Computed values

Compound  Symmetry  Case  Method  Remark  Result
Fe7Co  Fmmm  (110) surface, 5.9 Å film  GGA-PBEsol  doubtful  density of states within about 0.2 eV of the Fermi level 1.471 states/eV per atom; spin polarisation near the Fermi level 8.05 %; largest spin moment on one atom 2.037 μB
1T-TaS2  -  two-dimensional structure, number of layers: 2  r2SCAN+D3(BJ)  -  density of states within about 0.2 eV of the Fermi level 0.516 states/eV per atom
Zn6RhY2  P-3m1, No. 164  -  r2SCAN+SOC  -  density of states within about 0.2 eV of the Fermi level 0.553 states/eV per atom
Ir3Se2Te4  C2/m, No. 12  (110)-oriented surface, film thickness 11.6 Å  GGA-PBEsol  -  density of states within about 0.2 eV of the Fermi level 0.405 states/eV per atom
W3Zr3N4  C2, No. 5  -  HSE12s  -  density of states within about 0.2 eV of the Fermi level 0.363 states/eV per atom
Sc3Zr  P4/mmm  (110) surface, 11.3 Å film  vdW-DF2  -  density of states within about 0.2 eV of the Fermi level 2.002 states/eV per atom
Ni3Ge  I4/mmm  (100) surface, 3.6 Å film  SCAN+rVV10  doubtful  density of states within about 0.2 eV of the Fermi level 1.065 states/eV per atom
ThCr2Si2-type Co2SrSi2  -  (100)-oriented surface, film thickness 5.8 Å  r²SCAN  -  density of states within about 0.2 eV of the Fermi level 0.595 states/eV per atom
GaAu2Zr  -  slab cut parallel to the (110) plane, film thickness ~9 Å  DFT-LDA  -  density of states within about 0.2 eV of the Fermi level 0.677 states/eV per atom
V2Ru  P-3m1  (11-20) surface, 8.4 Å film  r²SCAN  -  density of states within about 0.2 eV of the Fermi level 0.935 states/eV per atom
Ga2Ba3Ge2  Immm, No. 71  (010)-oriented surface, film thickness 10.0 Å  HSEsol  -  density of states within about 0.2 eV of the Fermi level 0.528 states/eV per atom
Y5PdCu4  P4/mmm  (110) surface, 7.3 Å film  HSE  -  density of states within about 0.2 eV of the Fermi level 0.653 states/eV per atom